Computed values

Calculations on a surface Zr atom (bonded to 6 O, and to S of the adsorbate; 1.2 Å below the adsorbate-free surface's top heavy atom) beside reacted PhSH (split into C6H5S (on Zr) and H (on O)) on hydroxylated monoclinic ZrO2(-111), with 4.5 bridging OH per nm² (coverage 0.75 per nm²) with PBEsol ΔSCF on r2SCAN+rVV10 geometries (remark: its lab check passed, but had no case like this; its calibration, in a metal, may not carry over; other products may be lower; less sure for a transition metal in a compound) yield a Zr 3d5/2 core-level binding energy (CLBE, from the surface's pre-adsorption vacuum level, aligned to one measured peak) of 185.77 eV.
With HSE06 ΔSCF on r2SCAN+rVV10 geometries, we obtain for a Zr atom (bonded to 4 Br, and to 2 O of the surface) of intact adsorbed ZrBr4 on hydroxylated α-cristobalite SiO₂(101) (single silanols, 4.9 OH/nm²) (coverage 0.61 per nm²) (remark: its lab check passed, but had no case like this; its calibration, in a metal, may not carry over; less sure for a transition metal in a compound) a Zr 3d5/2 core-level binding energy (CLBE, from the surface's pre-adsorption vacuum level, aligned to one measured peak) of 188.31 eV.